Simulation summary

According to DFT-r2SCAN, scheelite zirconium orthogermanate has an elastic constant C44 of 80.07 GPa, a Poisson's ratio (Hill average) of 0.312, a longitudinal speed of sound in a polycrystal of 7.723 km/s, a transverse speed of sound in a polycrystal of 4.037 km/s and an elastic Debye temperature of 614.4 K. At the DFT-PBEsol level, CsNa5Bi2 (P3m1) shows an elastic constant C44 of 4.62 GPa, a Poisson's ratio (Hill average) of 0.263, a longitudinal speed of sound in a polycrystal of 2.409 km/s, a transverse speed of sound in a polycrystal of 1.366 km/s and an elastic Debye temperature of 136.6 K. At the MACE-MPA-0 (machine-learned potential) level, Hf5Zn (P4/mmm, No. 123) shows an elastic constant C44 of 68.76 GPa, a Poisson's ratio (Hill average) of 0.340, a longitudinal speed of sound in a polycrystal of 3.634 km/s, a transverse speed of sound in a polycrystal of 1.789 km/s and an elastic Debye temperature of 217.0 K. At the PET-OMat-S (machine-learned potential) level, Co4PdNi (P3m1, No. 156) shows an elastic constant C44 of 65.26 GPa, a Poisson's ratio (Hill average) of 0.301, a longitudinal speed of sound in a polycrystal of 5.542 km/s, a transverse speed of sound in a polycrystal of 2.958 km/s and an elastic Debye temperature of 433.1 K. At the MACE-MPA-0 (machine-learned potential) level, Sc2Zn3Al (P63/mmc) shows an elastic constant C44 of 44.29 GPa, a Poisson's ratio (Hill average) of 0.248, a longitudinal speed of sound in a polycrystal of 5.227 km/s, a transverse speed of sound in a polycrystal of 3.026 km/s and an elastic Debye temperature of 388.6 K. At the DFT-r2SCAN level, silver aluminium diselenide (AgAlSe2) (P-4m2, No. 115) shows an elastic constant C44 of 20.05 GPa, a Poisson's ratio (Hill average) of 0.364, a longitudinal speed of sound in a polycrystal of 4.133 km/s, a transverse speed of sound in a polycrystal of 1.912 km/s and an elastic Debye temperature of 220.7 K. According to PET-OMat-S (machine-learned potential), Ga2SiSe (I-42d, No. 122) has an elastic constant C44 of 43.63 GPa, a Poisson's ratio (Hill average) of 0.241, a longitudinal speed of sound in a polycrystal of 4.873 km/s, a transverse speed of sound in a polycrystal of 2.848 km/s and an elastic Debye temperature of 326.0 K. According to PET-OMat-S (machine-learned potential), BaMg2AuZn (I4mm, No. 107) has an elastic constant C44 of 19.88 GPa, a Poisson's ratio (Hill average) of 0.348, a longitudinal speed of sound in a polycrystal of 3.120 km/s, a transverse speed of sound in a polycrystal of 1.508 km/s and an elastic Debye temperature of 170.1 K. According to PET-OMat-S (machine-learned potential), GaAl4N5 (I4/m) has an elastic constant C44 of 254.9 GPa, a Poisson's ratio (Hill average) of 0.222, a longitudinal speed of sound in a polycrystal of 10.32 km/s, a transverse speed of sound in a polycrystal of 6.170 km/s and an elastic Debye temperature of 989.1 K. At the MACE-MPA-0 (machine-learned potential) level, LaYO2 (R-3m, No. 166) shows an elastic constant C44 of 40.02 GPa, a Poisson's ratio (Hill average) of 0.307, a longitudinal speed of sound in a polycrystal of 5.647 km/s, a transverse speed of sound in a polycrystal of 2.980 km/s and an elastic Debye temperature of 358.3 K. According to DFT-PBEsol, Rb3K2CuAs2 (R-3m, No. 166) has an elastic constant C44 of 4.71 GPa, a highest zone-centre vibration of the computed cell of 263.6 cm⁻¹, a Poisson's ratio (Hill average) of 0.294, a longitudinal speed of sound in a polycrystal of 2.898 km/s, a transverse speed of sound in a polycrystal of 1.565 km/s and an elastic Debye temperature of 164.0 K. At the SevenNet-0 (machine-learned potential) level, AgTlGeF6 (P312, No. 149) shows an elastic constant C44 of 6.75 GPa and a Poisson's ratio (Hill average) of 0.397.